We ran HSE12s on tetragonal Bi2Y2Ba2S (100) (space group No. 139) (7.7 Å slab) and found that its density of states within about 0.2 eV of the Fermi level is 0.598 states/eV per atom.

We ran SCAN+rVV10 on hexagonal Bi2AuMg6 (10-10) (space group No. 189) (13.2 Å slab) and found that its density of states within about 0.2 eV of the Fermi level is 0.165 states/eV per atom.

When tetragonal AlNiNO (101) (space group No. 129) (9.4 Å slab) is calculated with DFT (LDA), the density of states within about 0.2 eV of the Fermi level is 0.282 states/eV per atom.

We ran DFT-HSE06 on hexagonal Y3Ca (10-11) (space group No. 194) (8.5 Å slab) and found that its density of states within about 0.2 eV of the Fermi level is 1.516 states/eV per atom.

We ran OFR2 on rhombohedral CuGePSe (space group No. 160) and found that its density of states within about 0.2 eV of the Fermi level is 0.160 states/eV per atom and its mean Fermi velocity is 3.878 10⁵ m/s.

We ran DFT-HSE06 on the (110) surface of Co2Si (space group Pnma) (5.8 Å film) and found that its density of states within about 0.2 eV of the Fermi level is 0.106 states/eV per atom, its spin polarisation near the Fermi level is 86.24 % and its largest spin moment on one atom is 1.972 μB.

When tetragonal Zn2La4O (001) (space group No. 139) (21.8 Å slab) is calculated with DFT-PBEsol, the density of states within about 0.2 eV of the Fermi level is 0.832 states/eV per atom.

We ran vdW-DF-cx on the (11-20) surface of Zr4C3P (space group R-3m) (6.7 Å film) and found that its density of states within about 0.2 eV of the Fermi level is 0.406 states/eV per atom.

When a slab model of the (100) surface of Mo2Y2Ge2C (ca. 9 Å thick, in the ordered crystal's own setting, outermost Mo sites occupied by W) is calculated with DFT-PBEsol, the density of states within about 0.2 eV of the Fermi level is 0.556 states/eV per atom.

When rhombohedral GeSi3C (11-20) (space group No. 166) (7.2 Å slab) is calculated with DFT-r2SCAN, the density of states within about 0.2 eV of the Fermi level is 0.238 states/eV per atom.

When tetragonal Cr5V4 (110) (space group No. 139) (18.3 Å slab) is calculated with r²SCAN+rVV10, the density of states within about 0.2 eV of the Fermi level is 0.817 states/eV per atom.

When a 2D sheet of orthorhombic TiOCl (titanium(III) oxychloride) (space group No. 59) (2 layers thick) is calculated with r²SCAN+D3(BJ), the density of states within about 0.2 eV of the Fermi level is 0.525 states/eV per atom.

When the (101) surface of CoNi4Cu (space group P4/mmm) (4.8 Å film) is calculated with DFT-HSE06 (remark: doubtful: the cells may be in different spin or electronic states, so their differences needn't come from the stated change), the density of states within about 0.2 eV of the Fermi level is 0.313 states/eV per atom, the spin polarisation near the Fermi level is -18.89 % and the largest spin moment on one atom is 2.208 μB.

When a (10-10) film of SrMgAg2Ga2 (about 12 Å thick) is calculated with DFT-PBEsol (remark: doubtful), the density of states within about 0.2 eV of the Fermi level is 0.534 states/eV per atom.

We ran DFT-PBEsol on rhombohedral Zn3Cu2Rh2 (0001) (space group No. 166) (12.0 Å slab) and found that its density of states within about 0.2 eV of the Fermi level is 0.519 states/eV per atom.

When the (100) surface of La6AgGa (space group I4/mmm) (10.6 Å film) is calculated with DFT-PBEsol, the density of states within about 0.2 eV of the Fermi level is 1.157 states/eV per atom.